| formula | symmetry | system | functional | remark | result | experimental value |
|---|---|---|---|---|---|---|
| CaCuOSe | P4/nmm | with the lattice vectors of CaCuOTe | DFT (r2SCAN) | - | mean distance to the nearest neighbour 2.313 Å; mean distance from the Se site to its 5 nearest neighbours 2.744 Å | - |
| Cs3Li3As2 | R-3m | - | rMGGAC | - | hole mass (harmonic mean over directions) 2.041 m_e | - |
| TiSiO4 | Cmmm | on the lattice of GeSiO4 | DFT (r2SCAN) | - | static dielectric constant 32 | Ti0.5Si0.5O2 (alloy): static permittivity = 23 (sol-gel film calcined at 600 C, 0.5 kHz to 13 MHz, approximate) |
| C7H9NO2S | P1 | at 2 GPa | TASK | doubtful | electron effective mass 2.50 m_e | - |
| Li2CdSiS2Se2 | Cc | - | MS2 | - | computed band gap 2.5 eV | - |
| A15 Cr3Ge | - | - | hybrid DFT (HSE06) | - | computed band gap 0.0 eV | band gap = 0 eV (A15, a metal, no gap) |
| C4H5F2NO2 | P21/c | at 1.5 GPa | HSE06+D3(BJ) | - | computed smallest direct gap 7.226 eV | - |
| ordered In0.25Al0.75P0.75Sb0.25 | Pmm2 | +2% [001] uniaxial strain, lateral dimensions fixed | DFT (LDA) | - | computed smallest direct gap 0.812 eV | - |
| Sr2Zn7Al | P-4m2 | - | DFT-PBEsol | - | density of states within about 0.2 eV of the Fermi level 0.491 states/eV per atom | - |
| MgIn2Se2Te2 | C2 | - | DFT-PBEsol | - | computed smallest direct gap 0.981 eV | - |
| K8NaLi3P4 | Imm2 | - | DFT (r2SCAN) | - | hole mass (harmonic mean over directions) 1.058 m_e | - |
| B2 NiMn | - | +0.5% (001) biaxial strain | DFT-PBEsol | - | density 7.989 g/cm³; mean distance to the nearest neighbour 2.485 Å; shortest distance from Ni to its first shell of neighbours 2.485 Å; longest distance from Ni to its first shell of neighbours 2.485 Å; strain normal to the (001) plane -1.026 % | - |